DFT results

formula, space group, system, functional, result
InGa2ScN4, P-42m, +2% uniaxial strain along [100], GFN1-xTB (tight binding), elastic strain energy 1.173 meV per atom; tension-positive uniaxial stress 1.607 GPa
monoclinic manganese carbide (Mn5C2), C2/c, under biaxial strain of -3% in the (001) plane, MACE-MPA-0 (machine-learned potential), elastic strain energy 18.54 meV per atom; mean biaxial stress (tension positive) -11.23 GPa
cubic KSF, -, under uniaxial strain of -0.8% in the [001] direction, PET-OMat-S (machine-learned potential), elastic strain energy 0.066 meV per atom; tension-positive uniaxial stress -0.169 GPa
orthorhombic In2AlAsSb2, F222, under biaxial strain of -3% in the (001) plane, PET-OMat-S (machine-learned potential), elastic strain energy 14.97 meV per atom; mean biaxial stress (tension positive) -3.171 GPa